Calculations on the gas-phase ligand exchange WF6 + TiCl4 → WClF5 + TiCl3F with PW6B95-D3(BJ)//ωB97X-D3(BJ) (remark: not checked against measurements) yield an enthalpy change at 298 K from the separated reactants to the singlet activated complex of step 1 of 2 of 49.1 kJ mol⁻¹.
With ωB97M-V//ωB97X-D3(BJ), we obtain for gaseous PtO (name: platinum monoxide) (remark: not checked against measurements; includes a large, rough spin-orbit shift) a vertical first electron affinity of 2.09 eV, an adiabatic electron affinity of 2.10 eV and an E(neutral) − E(anion) at the anion's equilibrium geometry of 2.17 eV.
With rev-vdW-DF2//r²SCAN+rVV10, we obtain for the removal of one surface atom as Ru(g) on F adsorbed on clean Ru(0001), coverage 1.3 nm⁻² (in-plane supercell area: 0.76 nm2) (remark: not checked against measurements; an upper bound) an energy of removal at the most favourable site found, using surface ligands where any are needed of 8.48 eV.
With PBEsol + Landauer transport, we obtain for the Σ19 (331)[1-10] symmetric tilt grain boundary in L12 Al3Sc (remark: the same calculation in r2SCAN missed its lab check on pure metals' clean boundaries) an area-normalized resistance of 1.65 fΩ m², a 1 − T̄ (T̄ = mean electron transmission probability) of 48.2 % and a conductance per area from the Landauer formula of 0.2929 ×10¹⁵ S/m².
With PBEsol on HSE06 geometries, we obtain for V_{O}–Cu_{Zn} in wurtzite zinc(II) oxide (space group #186) (charge +2, spin 1/2, about Cs symmetry, nucleus: Cu with 3 O at 1.85 to 1.89 Å, part of the defect and with the most spin) (remark: transition-metal guests' couplings missed their lab check; the orbital term is left out, and may be large) an axial hyperfine parameter b of copper-63 (A∥ = a_iso + 2b) of -190 MHz.
With HSE06 ΔSCF on r²SCAN+rVV10 geometries, we obtain for a Si atom (in SiH2; bonded to 2 H, and to 2 O and Zr of the surface) of reacted SiH2I2 (split into SiH2 (on O and Zr), I (on Zr) and I (with no bond to the surface)) on hydroxylated m-ZrO2(-111) at a bridging OH coverage of 4.5 nm⁻² (coverage 0.75 × 10¹⁴ cm⁻²) (remark: not checked against measurements; other products may be lower) a binding-energy shift ΔEB of the Si 2p3/2 level from that of Si bound to 2 H and 2 I in gaseous SiH2I2 of -1.48 eV.
With r²SCAN+rVV10, we obtain for one Sr adatom on a free-standing one-layer h-BN sheet with a single B vacancy whose 3 rim atoms are O in place of the host atoms (remark: this method missed its lab check) an adsorption energy at the most stable site, relative to the isolated atom (positive = bound) of 0.73 eV, an ETS (through-sheet penetration, free atom = 0) of 3.13 eV, a most favourable site energy per Sr atom relative to bulk Sr of 1.25 eV, a saddle-point energy for Sr permeation through the sheet, relative to bulk Sr of 5.11 eV, a most favorable site energy, adatom on the perfect sheet as reference of -0.50 eV and a relative energy of the pass-through transition state (zero: adatom on pristine sheet) of 3.36 eV.
With LAK on r²SCAN geometries, we obtain for an In atom (bonded to 6 O at 2.07 to 2.47 Å) in amorphous multicomponent oxide with In, Ga and Zn cations in a mole ratio of 1:2:1 (quenched structure 3, no defects) (remark: such values missed their lab check, which had only other elements; a learned potential made the glass; the sign means little, as η is near 1) a ¹¹⁵In quadrupolar coupling constant C_Q of 229 MHz.